Relaxed structures from a DFT study of amorphous Ru54Si36O10; melt-quenched

They can include metastable forms, forms that only their symmetry keeps from distorting, and reference structures, such as a clean host or a free molecule. Many lattices were held, and may come from another functional. Learned potentials proposed many of the starting structures, and made any amorphous part.

A cell of the glass (14 O, 76 Ru and 50 Si atoms), relaxed in PBEsol with its volume free:
140
Lattice="12.2949 0 0 0 12.2949 0 0 0 12.2949" pbc="T T T"
Ru 7.031 12.277 0.159
Ru 5.02 10.168 0.345
Si 11.592 12.27 0.429
Ru 2.278 9.09 0.729
Ru 1.523 1.497 0.75
Ru 5.305 2.308 0.836
Si 6.387 4.462 0.776
Si 0.533 6.1 0.798
Si 9.527 8.894 0.799
Si 4.489 7.092 0.857
O 1.723 7.204 1.103
O 11.477 6.913 1.285
Si 0.233 10.191 1.34
Si 9.151 0.226 1.39
Si 2.747 3.591 1.436
Si 7.196 10.282 1.468
Ru 8 2.285 1.556
Ru 8.427 5.229 1.67
Si 5.055 12.271 1.711
Ru 11.104 1.793 1.849
Ru 0.38 3.999 1.754
Ru 7.371 7.952 1.825
Ru 2.731 11.476 1.934
Ru 2.693 5.827 2.212
Ru 11.149 8.622 2.465
Si 3.877 9.365 2.464
Ru 10.768 11.359 2.638
Si 9.834 3.676 2.684
Ru 4.793 4.345 2.658
Ru 3.446 1.718 2.805
Ru 7.28 12.164 2.899
Si 0.988 2.062 3.047
Ru 11.007 5.783 2.965
Si 6.806 5.706 3.111
Ru 4.918 7.11 3.104
Si 9.133 7.245 3.186
Si 5.803 1.835 3.281
Ru 5.997 9.599 3.437
Ru 8.783 9.624 3.418
Ru 0.959 10.145 3.612
Ru 9.356 1.432 3.748
Ru 7.434 3.398 3.809
Ru 2.508 7.974 3.871
Ru 0.951 5.445 4.038
Si 2.201 12.232 4.149
Ru 11.774 0.653 4.256
Ru 11.675 3.406 4.306
Si 3.335 3.363 4.403
Ru 3.377 5.689 4.634
Si 5.668 11.595 4.596
Ru 12.287 7.581 4.703
Ru 7.162 7.747 4.666
Ru 3.612 10.431 4.678
Ru 8.822 5.487 4.773
Ru 11.03 9.784 4.762
Si 9.251 11.633 4.802
Ru 5.869 5.205 5.219
Ru 7.128 0.938 5.394
Ru 4.285 1.04 5.424
Ru 1.712 1.896 5.359
Si 8.922 2.99 5.53
Ru 4.6 7.859 5.489
Si 11.034 5.737 5.725
Ru 9.77 7.923 5.738
Ru 7.425 10.286 5.678
Si 1.505 9.502 5.828
Si 6.142 3.007 5.981
Ru 0.097 11.498 5.99
Ru 10.245 1.013 6.375
Ru 2.11 7.272 6.36
Ru 0.82 4.722 6.481
Si 7.446 6.345 6.546
Si 12.118 2.545 6.629
Ru 3.846 3.603 6.618
Ru 2.547 11.738 6.746
Si 4.238 5.942 6.884
Ru 9.844 10.538 6.918
Si 5.948 9 7.049
Ru 5.28 11.431 7.017
Ru 10.326 3.854 7.094
Ru 12.013 8.758 7.117
Ru 3.481 9.447 7.162
Si 7.894 12.092 7.403
Si 2.881 1.613 7.574
Ru 8.059 2.227 7.642
Ru 5.506 1.627 7.902
Ru 0.543 0.806 7.971
Ru 6.112 4.638 7.962
Si 0.513 6.623 8.025
O 8.087 7.043 8.031
Si 9.122 8.522 8.016
Si 11.709 10.864 8.334
Ru 2.602 5.456 8.471
Ru 7.289 10.131 8.544
Ru 4.918 7.318 8.573
Si 1.323 3.452 8.733
O 9.541 5.066 8.709
Ru 10.006 0.379 8.778
Si 7.95 5.565 8.951
Ru 2.331 8.085 8.965
Ru 3.748 0.107 9.238
Ru 1.665 10.71 9.18
Ru 3.729 3.078 9.296
O 11.699 6.271 9.252
Ru 4.612 9.805 9.28
O 9.923 8.079 9.383
Si 6.809 3.102 9.478
Si 9.228 2.523 9.614
Ru 11.566 2.583 9.637
Si 10.91 4.803 9.707
Ru 7.713 0.375 9.801
Si 4.788 5.342 9.885
Ru 1.707 1.235 10.317
Ru 11.857 12.207 10.276
O 7.938 5.955 10.506
O 7.694 9.432 10.524
Si 5.694 11.519 10.468
Ru 5.487 1.552 10.601
Si 10.718 7.294 10.566
Si 2.406 6.185 10.701
Si 1.046 8.994 10.781
O 10.472 5.682 11.07
Ru 4.005 7.883 11.066
O 11.908 8.252 11.124
Si 6.233 8.727 11.134
Si 3.24 10.289 11.073
Si 8.469 10.89 11.13
Ru 1.487 3.776 11.258
O 0.884 5.907 11.438
Ru 9.769 1.19 11.557
Si 7.551 2.323 11.589
Si 3.459 2.562 11.583
O 9.536 7.668 11.837
Ru 1.323 11.382 11.881
Ru 3.635 0.267 11.984
Si 11.852 2.598 12.022
Si 8.312 6.448 12.019
O 9.684 10.135 11.965
O 6.994 7.528 12.084
Ru 4.16 4.93 12.155

A cell of the glass (14 O, 76 Ru and 50 Si atoms), relaxed in PBEsol with its volume free:
140
Lattice="12.2369 0 0 0 12.2369 0 0 0 12.2369" pbc="T T T"
Ru 1.246 1.12 0.065
Ru 10.454 7.403 0.151
Si 11.767 9.625 0.159
Ru 10.198 4.46 0.428
Ru 11.064 12.19 0.504
Si 8.237 8.103 0.571
Ru 7.813 3.309 0.716
Si 9.908 2.033 1.016
Ru 3.736 7.5 0.999
Ru 3.608 1.487 1.112
Ru 6.211 5.311 1.313
Ru 9.507 9.976 1.279
Ru 1.212 11.026 1.312
Si 4.3 3.991 1.415
Ru 2.027 5.499 1.38
Ru 0.713 8.006 1.442
Ru 8.205 0.477 1.604
Ru 6.522 9.773 1.773
Ru 4.351 11.387 1.795
Ru 11.76 5.688 1.862
O 0.976 1.931 2.049
Si 2.988 9.516 1.985
Ru 5.986 1.815 2.056
Ru 8.884 6.126 2.16
Si 6.43 7.354 2.426
Si 10.546 7.822 2.481
O 10.696 2.592 2.586
Si 11.46 11.116 2.64
Ru 2.512 3.222 2.667
Si 9.929 4.182 3.004
Si 2.366 7.312 3.026
Si 12.038 1.811 3.151
Si 6.794 3.872 3.151
Ru 4.06 5.591 3.225
Si 8.558 10.954 3.166
O 8.464 3.294 3.431
Ru 4.584 8.302 3.499
Si 2.085 11.881 3.53
Ru 6.273 11.965 3.492
O 11.587 0.299 3.622
Ru 4.008 1.011 3.606
Ru 8.304 8.476 3.621
Si 8.159 1.57 3.74
Si 1.147 5.193 3.685
Ru 1.196 9.584 3.672
Ru 0.059 7.359 4.037
Ru 10.648 9.572 4.168
Ru 3.961 10.646 4.238
Si 4.137 3.441 4.365
Si 8.027 6.263 4.449
Si 6.336 9.698 4.392
O 10.62 4.097 4.484
O 0.38 2.406 4.57
O 9.547 1.38 4.654
Ru 6.04 1.992 4.881
Ru 6.159 4.824 5.22
Si 4.771 6.722 5.28
Ru 0.229 11.462 5.284
Ru 1.868 3.694 5.357
Ru 2.45 7.468 5.351
Ru 8.126 10.966 5.449
Ru 10.151 7.105 5.583
Si 2.253 9.857 5.876
Ru 2.749 0.013 5.983
Si 0.788 1.528 6.037
Si 10.523 4.546 6.046
Si 8.532 8.785 6.04
Ru 5.436 11.776 5.971
Ru 0.29 5.959 6.147
Ru 0.067 8.835 6.087
Si 9.595 1.098 6.268
Ru 5.082 8.874 6.388
Si 10.55 10.599 6.364
O 4.757 2.61 6.54
Si 7.305 3.234 6.626
Ru 8.397 5.298 6.619
O 7.117 8.113 6.792
O 3.142 4.547 6.853
Ru 7.433 0.961 7.048
Si 4.813 4.308 7.177
Si 2.275 5.951 7.329
Si 4.697 1.169 7.427
Ru 12.155 3.526 7.387
Ru 11.432 0.707 7.575
Si 3.916 10.619 7.554
O 3.012 1.283 7.669
Si 6.713 10.853 7.654
Ru 9.464 3.061 7.782
Ru 10.087 8.628 7.922
Ru 1.157 10.954 7.873
O 5.156 5.82 8.036
Si 7.947 7.126 7.991
Si 0.107 7.532 7.999
Ru 2.507 8.381 7.982
Ru 9.081 11.274 8.031
Ru 10.575 5.922 8.203
Si 4.62 7.4 8.202
O 4.802 3.51 8.696
Si 1.911 0.699 8.889
Si 11.288 10.827 8.865
O 5.18 1.008 9.094
Si 8.585 1.158 9.073
Si 0.289 4.975 9.172
Si 8.068 9.559 9.209
Si 11.252 2.35 9.294
Ru 6.744 2.671 9.298
Ru 8.3 4.939 9.289
Ru 5.596 9.472 9.304
Si 1.107 9.244 9.624
Ru 2.402 5.726 9.716
Ru 6.346 6.607 9.805
Ru 3.151 10.713 9.789
Ru 1.344 2.854 9.908
Si 3.725 3.702 10.006
Ru 8.888 7.536 10.12
Si 5.293 11.748 10.08
Ru 10.387 0.323 10.304
Ru 12.082 7.356 10.333
Si 10.312 5.47 10.536
Ru 3.909 7.79 10.512
Ru 9.202 2.949 10.62
Ru 10.192 9.749 10.649
Ru 3.435 1.23 10.699
Ru 0.539 11.269 10.839
Si 6.556 4.442 10.966
Si 7.359 1.621 11.406
Ru 7.347 9.729 11.395
Ru 4.398 5.46 11.542
Ru 11.604 2.465 11.617
Ru 0.312 4.858 11.678
Si 1.832 6.856 11.686
Ru 5.244 2.678 11.807
Ru 2.084 9.198 11.769
Si 8.766 11.596 11.762
Ru 8.157 5.837 11.912
Ru 4.785 9.772 11.953
Si 3.021 11.578 12.041
Ru 2.47 3.435 12.099
Ru 5.976 7.533 12.111
Ru 6.145 12.036 12.22

A cell of the glass (14 O, 76 Ru and 50 Si atoms), relaxed in PBEsol with its volume free:
140
Lattice="12.2637 0 0 0 12.2637 0 0 0 12.2637" pbc="T T T"
O 1.898 5.401 0.147
Ru 9.316 10.912 0.063
O 2.194 2.431 0.152
Si 0.321 5.042 0.492
Ru 6.025 7.883 0.588
Ru 3.195 8.643 0.634
Ru 11.4 9.285 0.584
O 4.35 5.491 0.697
Si 3.404 11.318 0.733
Si 0.656 0.255 0.783
O 4.076 0.665 0.756
Si 7.694 1.149 0.927
Si 7.329 9.823 0.882
Si 4.956 4.048 1.061
Si 1.003 7.945 1.136
Ru 9.395 2.879 1.194
Ru 11.088 6.762 1.217
Si 3.049 1.839 1.435
Ru 1.341 10.448 1.664
Si 11.565 1.981 1.829
Ru 5.845 12.035 1.834
O 3.93 3.137 1.92
Ru 8.157 6.966 1.867
O 6.271 4.33 2.032
Si 9.402 5.021 2.039
Ru 10.996 11.461 1.99
Ru 9.42 9.295 2.197
Si 4.588 7.836 2.449
Si 7.453 3.22 2.6
Ru 11.721 4.263 2.55
Ru 4.259 10.168 2.577
Ru 8.213 11.488 2.602
Si 9.48 1.15 2.82
Ru 1.744 0.678 2.896
Si 0.325 6.404 3.109
Ru 6.675 9.063 3.117
Ru 2.35 7.679 3.245
Ru 11.826 8.653 3.197
Si 1.142 2.92 3.25
Si 4.117 0.49 3.637
Ru 6.188 1.765 3.93
Ru 10.208 6.28 3.87
Si 6.398 6.766 3.93
Ru 9.408 3.364 4.004
Ru 0.416 11.035 4.037
Ru 11.447 1.045 4.141
Si 3.736 5.815 4.055
Si 8.643 7.926 4.105
Ru 5.665 4.445 4.31
Ru 2.81 10.666 4.253
Ru 10.206 10.886 4.299
Ru 6.132 11.537 4.523
Ru 1.573 5.048 4.552
Ru 2.818 2.424 4.823
Ru 4.557 8.133 4.9
Si 8.017 10.323 4.909
Ru 8.474 0.612 4.957
Si 1.217 8.902 5.036
Ru 7.921 5.48 5.309
Si 1.484 0.552 5.438
Si 10.913 8.873 5.432
Ru 0.095 3.077 5.458
Si 7.761 2.965 5.639
Si 10.699 4.777 5.597
Ru 12.193 6.846 5.598
Si 4.899 2.628 5.736
Ru 7.092 8.345 5.871
Ru 2.512 6.991 6.012
Si 4.987 10.106 6.099
Ru 3.86 12.249 6.052
Si 10.625 0.02 6.27
Ru 3.655 4.67 6.281
Ru 9.529 7.245 6.428
Ru 6.44 1.091 6.548
Ru 9.937 2.356 6.548
Si 5.16 6.483 6.568
Ru 2.705 9.733 6.72
Ru 12.182 10.486 6.681
Ru 9.421 10.174 6.905
Si 1.987 2.765 7.01
Ru 6.284 4.121 7.033
Ru 1.179 5.109 7.279
Ru 6.857 10.84 7.29
Ru 0.181 1.045 7.441
Ru 9.34 4.837 7.563
Si 2.078 11.934 7.692
Ru 8.76 0.317 7.755
Si 11.832 3.383 7.833
Ru 7.24 6.419 7.761
Ru 1.004 7.921 7.814
Si 11.261 6.414 7.864
Ru 5.208 8.49 7.983
Si 4.55 1.194 8.075
Si 8.118 8.571 8.1
O 3.315 2.436 8.248
Ru 7.926 2.627 8.235
Ru 3.32 6.389 8.426
Ru 10.913 8.786 8.444
Ru 4.259 11.146 8.511
Si 3.724 4.119 8.841
Si 3.023 8.834 8.906
Ru 10.997 11.46 8.893
Ru 1.009 10.257 8.972
Ru 6.551 0.463 9.187
Ru 10.397 2.037 9.215
O 5.304 3.568 9.213
Si 1.117 6.286 9.55
Si 5.54 6.293 9.491
Ru 9.283 6.739 9.476
Ru 8.628 10.377 9.539
Si 6.143 10.27 9.632
Ru 11.344 4.884 9.661
Si 8.941 4.239 9.781
O 1.33 1.826 10.041
Si 0.068 0.79 10.094
Ru 6.942 8.137 10.176
Si 9.076 0.287 10.271
O 2.951 3.9 10.31
O 3.855 1.461 10.619
Si 6.22 3.426 10.644
Si 10.706 9.629 10.598
Si 4.576 12.248 10.607
Ru 4.239 7.936 10.665
Si 2.578 2.423 10.846
O 6.259 5.183 10.768
Ru 1.35 8.326 10.825
Ru 2.914 10.434 10.838
Ru 8.228 2.334 11.006
Ru 11.305 7.253 10.95
Ru 0.405 10.984 11.292
Si 10.706 3.178 11.389
O 12.262 3.97 11.472
Ru 7.058 11.852 11.525
Si 7.363 6.304 11.634
Ru 9.492 5.397 11.8
Ru 5.283 10.118 11.895
Ru 10.851 0.898 12.021
O 5.281 3.2 11.989
Ru 9.068 8.182 12.045
Si 3.201 6.407 12.185
